tetragonal Hf₄Zn (space group I4/mmm, no. 139) / DFT (r2SCAN) / real part of the dielectric constant at a wavelength of 633 nm: 0.46 / ε_2 at 633 nm: 18
cubic YbCu₄Ag (space group F-43m, no. 216) / DFT (r2SCAN) / real part of the dielectric constant at a wavelength of 633 nm: -6.3 / ε_2 at 633 nm: 12
tetragonal ZrPd₅P (space group P4/mmm, no. 123) / DFT (r2SCAN) / real part of the dielectric constant at a wavelength of 633 nm: 10 / ε_2 at 633 nm: 27
hexagonal ScCu₃Ga₂ (space group P6₃/mmc, no. 194) / DFT (r2SCAN) / real part of the dielectric constant at a wavelength of 633 nm: -7.0 / ε_2 at 633 nm: 19